According to r2SCAN meta-GGA, a (100)-oriented film of Fe-Ni compound Fe7Ni3 (~13 Å thick ({110} of the parent cubic lattice)) has a calculated band gap Eg of 0.0 eV.